| crystal | case | functional | remark | result |
|---|---|---|---|---|
| organosilica glass (SiCOH) with Si:CH3 = 3:1 (model composition Si30C10O55H30) | reaction Si-CH3 + H2O → Si-OH + CH4 of one molecule with one Si-CH3 bond, at one 1.83 Å bond picked as typical, with the attacked Si bonded to O at 1.61, O at 1.63, O at 1.65 and C at 1.83 Å, and the leaving C to 3 H and 1 Si at angles of 110°, 111° and 112° to the bond, before the molecule comes | r2SCAN+rVV10 | the glass is a bond-switching model | Bader atomic charge Q of the attacked silicon centre 3.14 e; Bader charge on the leaving C atom -0.79 e |
| porous organosilica glass (SiCOH) with Me/Si = 2/3 (simulation cell: Si27C18O45H54) | reaction Si-CH3 + H2O → Si-OH + CH4 of one molecule with one Si-CH3 bond, precursor complex at one representative site, r(Si–C) = 1.84 Å, first shell of attacked Si: 3 O + 1 C, of leaving C: 3 H + 1 Si, at 111°, 111° and 112° from the C–Si bond | r2SCAN+rVV10 | the glass is a bond-switching model | Bader atomic charge Q of the attacked silicon centre 3.17 e; Bader charge on the leaving C atom -0.74 e; Bader charge on the O atom of the molecule -1.28 e; QTAIM charge of the transferred H atom 0.63 e |
| hydrogenated amorphous silicon carbonitride (SiCN:H) with 39% H (modelled as Si36N22C28H54) | reaction Si-C + HCl → Si-Cl + H-C of one molecule with one Si-C bond, at one 1.85 Å bond picked as typical, with the attacked Si bonded to 1 H, 1 N and 2 C, and the leaving C to 1 H and 3 Si at angles of 106°, 110° and 116° to the bond, with the molecule beside it, before it reacts | r2SCAN+rVV10 | the glass is a bond-switching model | Bader atomic charge Q of the attacked silicon centre 2.83 e; Bader charge on the leaving C atom -2.14 e; Bader charge on the Cl atom of the molecule -0.36 e; QTAIM charge of the transferred H atom 0.31 e |
| amorphous-phase SiO2 | reaction Si-O + NH3 → Si-NH2 + H-O of one molecule with one Si-O bond, product of attack on a representative 1.61 Å Si–O bond, attacked Si initially coordinated by 4 O, leaving O by 2 Si at 158° to that bond | r2SCAN+rVV10 | a learned potential made the glass | Bader atomic charge Q of the attacked silicon centre 3.22 e; Bader charge on the leaving O atom -1.47 e; Bader charge on the N atom of the molecule -1.67 e; QTAIM charge of the transferred H atom 0.65 e |